Relaxed structures from a DFT study of interstitial Be at the Sb core of the 90° Shockley partial in GaSb (F-43m)

They can include metastable forms and reference structures, such as a clean host or a free molecule. Learned potentials proposed many of the starting structures, and made any amorphous part.

The defect in the dipole's cell (BeGa288Sb288, charge -3, net moment 1 μB), relaxed in r2SCAN:
577
Lattice="21.2393 -21.3152 0.0118 23.7565 21.3152 -0.032 0 0 17.3492" pbc="T T T"
Sb 22.116 -18.218 0.026
Ga 24.588 -17.317 0.018
Sb 16.967 -14.666 0.012
Sb 24.483 -14.66 0.008
Ga 19.473 -13.771 0.014
Sb 11.88 -11.133 0.01
Sb 19.441 -11.106 0.007
Ga 21.95 -10.219 0.004
Sb 21.984 -7.56 0.006
Ga 16.982 -6.664 -0.003
Ga 24.491 -6.663 0.003
Ga 31.907 -6.73 -0.004
Ga 9.311 -6.635 0.009
Sb 31.957 -4.104 -0.011
Sb 39.236 -4.08 -0.006
Sb 9.223 -3.967 0.015
Sb 24.607 -4.006 0.009
Ga 34.459 -3.306 -0.006
Ga 4.168 -3.108 0.019
Ga 19.656 -3.124 0
Ga 27.118 -3.101 0.003
Sb 19.999 -0.476 -0.001
Sb 41.395 -0.483 0.022
Sb 27.39 -0.448 0.022
Ga 22.515 0.441 -0.008
Ga 29.918 0.423 0.021
Sb 38.337 3.031 0.007
Sb 22.839 3.09 -0.008
Sb 15.507 3.229 -0.008
Ga 17.986 4.047 -0.009
Ga 25.365 3.994 -0.01
Ga 40.831 3.982 0.001
Sb 18.063 6.678 -0.016
Sb 25.494 6.654 -0.014
Ga 28.016 7.542 -0.017
Ga 35.625 7.475 -0.014
Ga 20.548 7.555 -0.015
Sb 20.58 10.198 -0.018
Sb 28.062 10.206 -0.018
Ga 23.066 11.1 -0.018
Ga 30.581 11.091 -0.021
Sb 15.612 13.653 -0.018
Sb 23.038 13.751 -0.018
Sb 30.561 13.761 -0.022
Ga 18.067 14.595 -0.023
Ga 25.527 14.649 -0.017
Sb 25.434 17.304 -0.015
Ga 20.437 18.174 -0.014
Sb 3.817 -0.451 0.115
Ga 1.285 0.446 0.067
Ga 8.608 0.428 0.075
Ga 38.869 0.39 0.131
Ga 14.934 0.671 0.341
Ga 12.65 0.662 1.341
Sb 13.23 -3.876 1.999
Sb 11.869 3.154 2.019
Sb 30.633 -11.083 2.136
Ga 13.175 -6.568 2.09
Ga 15.856 -3.06 2.14
Ga 29.171 3.978 2.144
Ga 7.031 4.058 2.122
Ga 14.279 4.148 2.124
Sb 29.276 6.649 2.146
Ga 31.826 7.501 2.134
Ga 9.417 7.605 2.091
Sb 31.863 10.195 2.139
Ga 19.339 11.075 2.148
Sb 19.309 13.714 2.145
Sb 18.369 -18.225 2.202
Ga 20.855 -17.316 2.195
Sb 20.743 -14.659 2.182
Sb 28.192 -14.617 2.15
Ga 15.642 -13.83 2.18
Ga 23.235 -13.766 2.175
Sb 15.646 -11.136 2.168
Sb 23.201 -11.109 2.17
Ga 33.129 -10.251 2.153
Ga 10.624 -10.189 2.18
Ga 18.168 -10.23 2.178
Ga 25.692 -10.201 2.168
Sb 18.209 -7.554 2.185
Sb 33.123 -7.625 2.159
Sb 10.639 -7.487 2.172
Sb 25.726 -7.55 2.168
Ga 35.616 -6.806 2.159
Ga 20.736 -6.674 2.178
Ga 28.224 -6.659 2.155
Sb 35.634 -4.196 2.171
Sb 5.473 -3.977 2.193
Sb 20.861 -4.011 2.188
Sb 28.333 -4.006 2.162
Ga 38.05 -3.159 2.168
Ga 23.389 -3.107 2.179
Ga 30.839 -3.13 2.164
Ga 7.978 -3.028 2.229
Sb 37.543 -0.578 2.205
Sb 23.661 -0.453 2.197
Sb 31.113 -0.482 2.186
Sb 16.4 -0.442 2.237
Ga 18.89 0.432 2.197
Ga 33.652 0.365 2.239
Ga 42.55 0.44 2.192
Ga 26.189 0.459 2.184
Sb 34.272 2.983 2.181
Sb 4.599 3.097 2.174
Sb 19.138 3.087 2.161
Sb 26.601 3.102 2.156
Ga 36.928 3.794 2.175
Ga 21.634 3.989 2.165
Sb 36.88 6.518 2.156
Sb 21.759 6.645 2.155
Sb 14.348 6.758 2.153
Ga 24.26 7.55 2.155
Ga 16.847 7.552 2.153
Sb 16.862 10.179 2.15
Sb 24.308 10.208 2.153
Ga 26.813 11.107 2.152
Sb 26.797 13.77 2.154
Ga 21.779 14.626 2.151
Ga 29.305 14.673 2.154
Sb 21.683 17.274 2.153
Ga 24.145 18.185 2.152
Sb 23.818 20.843 2.177
Ga 5.114 0.456 2.264
Sb 7.701 -0.362 2.419
Sb 12.663 -0.389 3.867
Ga 12.082 -2.986 4.221
Ga 10.668 4.112 4.219
Sb 10.656 6.739 4.242
Sb 16.95 -14.697 4.346
Sb 24.487 -14.653 4.342
Ga 19.459 -13.789 4.348
Ga 26.964 -13.749 4.333
Sb 11.877 -11.141 4.344
Sb 19.439 -11.124 4.34
Sb 26.929 -11.097 4.33
Ga 14.385 -10.19 4.326
Ga 21.948 -10.228 4.338
Ga 29.412 -10.201 4.312
Sb 21.993 -7.568 4.337
Sb 29.433 -7.559 4.323
Sb 14.408 -7.491 4.299
Ga 24.498 -6.658 4.334
Ga 31.929 -6.704 4.326
Ga 9.395 -6.517 4.349
Sb 31.997 -4.066 4.331
Sb 39.247 -4.106 4.326
Sb 24.627 -4.003 4.335
Ga 34.482 -3.222 4.334
Ga 27.139 -3.097 4.331
Sb 34.927 -0.631 4.336
Sb 27.416 -0.446 4.335
Ga 38.815 0.304 4.326
Ga 29.943 0.446 4.345
Sb 38.298 2.962 4.338
Sb 15.426 3.096 4.269
Sb 22.847 3.093 4.333
Sb 30.39 3.085 4.329
Sb 8.205 3.225 4.324
Ga 32.992 3.923 4.337
Ga 17.916 3.97 4.324
Ga 25.375 4.003 4.326
Ga 40.787 3.951 4.329
Sb 18.036 6.622 4.319
Sb 33.062 6.605 4.321
Sb 25.506 6.666 4.322
Ga 20.523 7.524 4.323
Ga 35.614 7.466 4.321
Ga 13.129 7.605 4.321
Ga 28.031 7.56 4.317
Sb 13.125 10.225 4.32
Sb 20.564 10.176 4.318
Sb 28.087 10.231 4.316
Ga 15.628 11.04 4.318
Ga 23.052 11.081 4.321
Ga 30.613 11.133 4.309
Sb 15.612 13.658 4.316
Sb 23.024 13.734 4.32
Sb 30.627 13.822 4.313
Ga 18.074 14.58 4.318
Ga 25.511 14.633 4.32
Sb 25.409 17.288 4.321
Ga 20.439 18.171 4.324
Sb 22.129 -18.213 4.359
Ga 24.602 -17.306 4.354
Ga 16.951 -6.629 4.352
Sb 17.039 -3.955 4.363
Sb 9.423 -3.804 4.356
Ga 4.133 -3.124 4.35
Ga 19.611 -3.104 4.351
Sb 3.781 -0.464 4.359
Sb 19.941 -0.454 4.434
Sb 41.37 -0.492 4.354
Ga 1.269 0.448 4.355
Ga 15.145 0.422 4.386
Ga 22.475 0.445 4.386
Ga 8.806 0.662 4.691
Ga 11.083 0.653 5.696
Sb 11.818 3.145 6.367
Ga 9.427 7.584 6.43
Sb 18.358 -18.236 6.525
Ga 20.847 -17.324 6.524
Sb 20.739 -14.665 6.517
Sb 28.189 -14.61 6.515
Ga 15.632 -13.838 6.506
Ga 23.233 -13.769 6.513
Sb 15.643 -11.144 6.489
Sb 23.2 -11.11 6.508
Sb 30.636 -11.094 6.473
Ga 10.622 -10.194 6.511
Ga 18.167 -10.243 6.504
Ga 25.691 -10.2 6.496
Ga 33.121 -10.232 6.494
Sb 18.218 -7.571 6.499
Sb 33.124 -7.61 6.496
Sb 10.636 -7.494 6.515
Sb 25.727 -7.547 6.501
Ga 35.621 -6.808 6.497
Ga 20.745 -6.682 6.503
Ga 13.168 -6.573 6.487
Ga 28.225 -6.65 6.492
Sb 35.626 -4.203 6.497
Sb 5.446 -4.013 6.506
Sb 20.875 -4.022 6.5
Sb 28.337 -3.999 6.499
Sb 13.216 -3.88 6.477
Ga 38.052 -3.207 6.5
Ga 7.937 -3.059 6.504
Ga 23.405 -3.114 6.503
Ga 30.842 -3.117 6.498
Sb 37.633 -0.614 6.505
Sb 23.724 -0.464 6.515
Sb 31.142 -0.474 6.5
Ga 33.709 0.31 6.497
Ga 42.567 0.43 6.512
Ga 26.235 0.462 6.503
Sb 34.241 2.966 6.494
Sb 4.597 3.11 6.512
Sb 19.111 3.077 6.5
Sb 26.595 3.109 6.499
Ga 36.893 3.775 6.493
Ga 14.302 4.01 6.456
Ga 21.622 3.978 6.496
Ga 29.148 3.997 6.496
Ga 7.039 4.069 6.519
Sb 36.872 6.506 6.486
Sb 21.752 6.638 6.493
Sb 14.328 6.659 6.473
Sb 29.267 6.664 6.492
Ga 16.82 7.519 6.483
Ga 24.256 7.539 6.491
Ga 31.809 7.534 6.488
Sb 16.851 10.155 6.484
Sb 24.304 10.197 6.489
Sb 31.854 10.215 6.486
Ga 19.332 11.059 6.489
Ga 26.809 11.091 6.487
Sb 19.307 13.7 6.489
Sb 26.785 13.75 6.485
Ga 21.777 14.624 6.49
Ga 29.29 14.643 6.479
Sb 21.69 17.274 6.491
Ga 24.153 18.192 6.495
Sb 23.866 20.857 6.515
Ga 15.804 -3.019 6.554
Sb 7.355 -0.442 6.609
Ga 4.879 0.448 6.561
Ga 18.642 0.439 6.59
Sb 16.045 -0.357 6.74
Sb 11.079 -0.418 8.2
Ga 11.717 -3.014 8.548
Ga 29.413 -10.197 8.641
Sb 14.442 -7.543 8.632
Sb 38.299 2.962 8.648
Ga 10.682 4.093 8.554
Sb 10.646 6.721 8.599
Ga 13.128 7.574 8.636
Sb 13.124 10.202 8.64
Sb 22.125 -18.219 8.693
Ga 24.594 -17.313 8.689
Sb 16.947 -14.688 8.677
Sb 24.489 -14.656 8.68
Ga 19.456 -13.782 8.682
Ga 26.953 -13.716 8.672
Sb 11.876 -11.139 8.68
Sb 19.435 -11.115 8.679
Sb 26.923 -11.075 8.667
Ga 14.395 -10.227 8.659
Ga 21.946 -10.222 8.675
Sb 21.985 -7.562 8.677
Sb 29.436 -7.557 8.656
Ga 16.978 -6.667 8.669
Ga 24.495 -6.661 8.671
Ga 31.929 -6.699 8.663
Ga 9.31 -6.634 8.684
Sb 31.999 -4.063 8.664
Sb 39.242 -4.112 8.675
Sb 9.222 -3.967 8.691
Sb 17.101 -4.003 8.665
Sb 24.618 -4.004 8.676
Ga 34.485 -3.221 8.66
Ga 4.17 -3.112 8.693
Ga 19.651 -3.125 8.672
Ga 27.132 -3.096 8.667
Sb 34.932 -0.631 8.653
Sb 19.992 -0.476 8.671
Sb 41.364 -0.496 8.663
Sb 27.409 -0.444 8.676
Ga 38.812 0.304 8.682
Ga 1.297 0.444 8.735
Ga 22.506 0.443 8.664
Ga 29.938 0.446 8.655
Sb 8.267 3.107 8.656
Sb 22.839 3.092 8.669
Sb 30.39 3.086 8.663
Sb 15.509 3.229 8.668
Ga 32.991 3.924 8.651
Ga 17.988 4.048 8.666
Ga 25.367 3.997 8.671
Ga 40.787 3.957 8.651
Sb 33.061 6.608 8.657
Sb 18.064 6.679 8.659
Sb 25.495 6.656 8.665
Ga 28.018 7.542 8.667
Ga 35.612 7.467 8.65
Ga 20.549 7.556 8.662
Sb 20.58 10.199 8.661
Sb 28.062 10.206 8.663
Ga 15.623 11.028 8.653
Ga 23.067 11.097 8.659
Ga 30.581 11.087 8.664
Sb 15.608 13.65 8.655
Sb 23.039 13.748 8.658
Sb 30.561 13.757 8.658
Ga 18.069 14.574 8.659
Ga 25.528 14.645 8.658
Sb 25.436 17.3 8.659
Ga 20.432 18.167 8.654
Sb 3.825 -0.453 8.787
Ga 8.61 0.426 8.751
Ga 14.934 0.672 9.017
Ga 12.651 0.663 10.017
Sb 13.23 -3.876 10.673
Sb 11.869 3.155 10.695
Sb 18.369 -18.225 10.844
Sb 20.743 -14.659 10.846
Sb 28.192 -14.617 10.823
Ga 15.642 -13.83 10.847
Ga 23.235 -13.766 10.843
Sb 15.646 -11.136 10.838
Sb 23.202 -11.109 10.84
Sb 30.633 -11.083 10.807
Ga 33.129 -10.25 10.822
Ga 18.168 -10.23 10.849
Ga 25.692 -10.201 10.84
Sb 33.124 -7.625 10.828
Sb 10.639 -7.487 10.845
Sb 25.726 -7.55 10.838
Ga 35.616 -6.804 10.834
Ga 20.737 -6.674 10.847
Ga 28.224 -6.658 10.826
Ga 13.175 -6.568 10.762
Sb 35.635 -4.195 10.824
Sb 28.333 -4.006 10.831
Ga 38.051 -3.157 10.834
Ga 15.856 -3.06 10.813
Ga 23.389 -3.107 10.843
Ga 30.84 -3.13 10.831
Sb 37.544 -0.576 10.808
Sb 31.115 -0.482 10.81
Ga 33.655 0.366 10.751
Ga 42.553 0.44 10.817
Ga 26.189 0.459 10.838
Sb 34.273 2.984 10.806
Sb 4.599 3.097 10.847
Sb 19.138 3.087 10.837
Sb 26.601 3.102 10.842
Ga 36.93 3.793 10.81
Ga 21.634 3.989 10.842
Ga 29.171 3.979 10.848
Ga 7.031 4.058 10.795
Ga 14.279 4.148 10.799
Sb 36.88 6.518 10.816
Sb 21.759 6.645 10.833
Sb 29.276 6.649 10.838
Sb 14.348 6.758 10.828
Ga 24.26 7.55 10.834
Ga 31.826 7.501 10.846
Ga 9.417 7.605 10.763
Ga 16.847 7.552 10.829
Sb 16.862 10.179 10.826
Sb 24.308 10.208 10.831
Sb 31.863 10.195 10.834
Ga 19.34 11.074 10.831
Ga 26.813 11.108 10.832
Sb 19.309 13.713 10.831
Sb 26.797 13.77 10.831
Ga 21.779 14.626 10.825
Ga 29.305 14.673 10.833
Sb 21.683 17.274 10.821
Ga 24.146 18.185 10.822
Sb 23.82 20.843 10.835
Ga 20.855 -17.316 10.854
Ga 10.624 -10.189 10.851
Sb 18.209 -7.555 10.856
Sb 5.473 -3.976 10.87
Sb 20.861 -4.011 10.856
Ga 7.977 -3.028 10.905
Sb 23.661 -0.452 10.859
Sb 16.4 -0.442 10.913
Ga 18.891 0.432 10.872
Ga 5.114 0.456 10.939
Sb 7.7 -0.362 11.095
Sb 12.663 -0.388 12.543
Ga 12.083 -2.986 12.896
Ga 38.878 0.386 12.876
Sb 15.425 3.096 12.944
Ga 10.667 4.114 12.894
Sb 10.655 6.742 12.915
Sb 22.121 -18.213 13.026
Ga 24.596 -17.31 13.025
Sb 16.97 -14.676 13.011
Sb 24.482 -14.657 13.014
Ga 19.475 -13.778 13.015
Ga 26.959 -13.757 13.005
Sb 11.881 -11.135 13.015
Sb 19.446 -11.115 13.012
Sb 26.92 -11.108 13.003
Ga 14.391 -10.185 12.996
Ga 21.953 -10.225 13.009
Ga 29.403 -10.218 12.984
Sb 21.991 -7.566 13.008
Sb 29.413 -7.581 12.996
Sb 14.411 -7.487 12.971
Ga 24.494 -6.66 13.003
Ga 31.907 -6.735 12.993
Ga 16.955 -6.626 13.023
Ga 9.396 -6.517 13.025
Sb 31.955 -4.108 13.006
Sb 39.243 -4.076 13.006
Sb 17.042 -3.952 13.036
Sb 24.617 -4.005 13.002
Sb 9.423 -3.804 13.031
Ga 34.456 -3.308 13.001
Ga 4.131 -3.119 13.024
Ga 19.616 -3.103 13.023
Ga 27.126 -3.102 12.995
Sb 34.486 -0.682 13.042
Sb 3.773 -0.46 13.032
Sb 41.407 -0.479 12.994
Sb 27.399 -0.449 12.989
Ga 1.257 0.449 13.023
Ga 29.925 0.424 12.978
Sb 38.336 3.028 12.98
Sb 22.847 3.091 13.011
Sb 30.425 3.055 13.019
Sb 8.203 3.227 12.999
Ga 33.064 3.845 13.01
Ga 17.915 3.969 12.998
Ga 25.373 4.001 13.007
Ga 40.83 3.975 12.979
Sb 18.035 6.621 12.994
Sb 33.089 6.557 13.019
Sb 25.505 6.665 13.001
Ga 20.522 7.523 13
Ga 35.628 7.473 12.985
Ga 13.129 7.609 12.995
Ga 28.03 7.56 13.001
Sb 13.125 10.23 12.992
Sb 20.564 10.174 12.997
Sb 28.087 10.232 12.997
Ga 15.629 11.042 12.993
Ga 23.05 11.084 12.998
Ga 30.613 11.137 12.994
Sb 15.616 13.663 12.989
Sb 23.023 13.738 12.996
Sb 30.627 13.825 12.993
Ga 18.072 14.6 12.999
Ga 25.51 14.637 12.995
Sb 25.407 17.292 12.995
Ga 20.445 18.178 12.992
Sb 19.948 -0.454 13.106
Ga 15.146 0.422 13.062
Ga 22.485 0.443 13.058
Ga 8.804 0.664 13.367
Ga 11.081 0.654 14.37
Sb 11.817 3.146 15.042
Sb 30.637 -11.093 15.148
Ga 14.3 4.012 15.13
Sb 14.327 6.662 15.147
Ga 9.427 7.586 15.105
Sb 18.359 -18.222 15.2
Ga 20.85 -17.324 15.199
Sb 20.737 -14.665 15.191
Sb 28.187 -14.61 15.19
Ga 15.704 -13.769 15.18
Ga 23.231 -13.776 15.187
Sb 15.674 -11.095 15.163
Sb 23.189 -11.12 15.182
Ga 10.626 -10.196 15.185
Ga 18.193 -10.214 15.179
Ga 25.678 -10.22 15.17
Ga 33.124 -10.228 15.169
Sb 18.231 -7.551 15.174
Sb 25.697 -7.573 15.175
Sb 33.122 -7.604 15.171
Sb 10.638 -7.495 15.19
Ga 35.628 -6.811 15.172
Ga 20.755 -6.671 15.177
Ga 28.189 -6.699 15.166
Ga 13.171 -6.573 15.162
Sb 35.621 -4.193 15.172
Sb 28.258 -4.061 15.174
Sb 5.444 -4.007 15.181
Sb 20.88 -4.014 15.175
Sb 13.218 -3.879 15.152
Ga 30.742 -3.217 15.173
Ga 38.02 -3.176 15.173
Ga 7.936 -3.057 15.179
Ga 23.409 -3.112 15.177
Ga 15.808 -3.02 15.229
Sb 30.937 -0.59 15.175
Sb 23.734 -0.463 15.19
Be 33.262 -0.516 15.174
Sb 37.955 -0.501 15.178
Ga 4.872 0.449 15.236
Ga 42.559 0.446 15.188
Ga 26.247 0.461 15.178
Ga 35.544 0.534 15.169
Sb 34.531 3.04 15.169
Sb 4.59 3.111 15.187
Sb 19.109 3.075 15.175
Sb 26.607 3.107 15.174
Ga 21.618 3.974 15.171
Ga 29.169 3.982 15.17
Ga 37.066 3.961 15.167
Ga 7.035 4.069 15.193
Sb 21.751 6.634 15.168
Sb 36.951 6.632 15.161
Sb 29.276 6.651 15.167
Ga 16.819 7.519 15.158
Ga 24.253 7.54 15.166
Ga 31.822 7.514 15.162
Sb 16.851 10.156 15.159
Sb 24.302 10.199 15.163
Sb 31.861 10.202 15.161
Ga 19.33 11.064 15.163
Ga 26.806 11.095 15.162
Sb 19.307 13.709 15.163
Sb 26.784 13.755 15.16
Ga 21.777 14.632 15.165
Ga 29.287 14.651 15.154
Sb 21.688 17.285 15.166
Ga 24.154 18.197 15.17
Sb 23.859 20.861 15.19
Sb 7.35 -0.439 15.284
Ga 18.648 0.437 15.264
Sb 16.049 -0.357 15.415
Sb 11.077 -0.419 16.873
Ga 11.718 -3.014 17.222
Ga 10.681 4.095 17.229
Ga 26.948 -13.724 17.348
Sb 26.914 -11.085 17.343
Ga 14.402 -10.221 17.338
Ga 29.404 -10.214 17.318
Sb 29.415 -7.579 17.331
Sb 14.445 -7.539 17.309
Sb 17.104 -4.001 17.342
Sb 34.491 -0.681 17.301
Sb 8.266 3.108 17.331
Sb 30.424 3.055 17.323
Ga 33.063 3.846 17.327
Sb 33.088 6.559 17.309
Sb 10.645 6.723 17.274
Ga 13.127 7.577 17.311
Sb 13.123 10.206 17.316
Ga 15.625 11.029 17.326
